Calculated properties

crystal, space group, case, functional, remark, result
TaWSe4, P-3m1, +1.6% uniaxial strain along [1-100], SCAN, -, computed energy band gap 0.00 eV
Bi2SbS3, P3m1, -, LDA, without LO-TO splitting, highest phonon wavenumber at q = 0 (without LO–TO splitting) 255 cm⁻¹
LaYO3, Cm, -, LDA, -, unit-cell edge length a 14.38 Å; cell parameter along the b axis 3.542 Å; unit-cell edge length c 8.800 Å; volumetric mass density 6.250 g/cm^3; mean nearest-neighbor separation 2.256 Å; β (conventional cell) 101.2 deg
TlGaSb2, P-4m2, -, PBEsol, -, ΔEf 0.05 eV atom⁻¹
ordered Ga1.5Al0.5Se3, Cm, -, PBE, -, CBM effective mass 0.18 m₀
ZnZrO3, R3c, -, PBE, doubtful: it includes the strain energy of another functional's geometry, ΔEf -2.52 eV atom⁻¹
Sc3InAl2N6, P4mm, -0.8% biaxial strain in the (001) plane, PBE0, -, computed energy band gap 2.16 eV
MnFe4Pt5, P2/m, -, PBEsol, not the ground state, ⟨d⟩ from the Pt site to its 12 NNs 2.678 Å
Fe2PtPdNi8, P2/m, +1% biaxial strain in the (001) plane, EAM (force field), -, atomic volume 11.6 A^3/atom
HfSnS4, P-3m1, "(0001) biaxial strain, ε = -0.8%", PBE+D3(BJ), -, atomic volume 21.8 A^3/atom
Rb2KFeF6, Fm-3m, -, PBE, doubtful, computed energy band gap 1.85 eV
TiNiCuAl, P4mm, "+2.4% biaxial strain in the (001) plane, other dimensions held", PBE, -, average Fermi velocity 3.552 10⁵ m/s; degree of spin polarisation around EF 20.83 %; largest on-site spin moment 0.315 μB; strain energy 11.68 meV/atom; half-trace of the in-plane stress tensor (compression negative) 6.268 GPa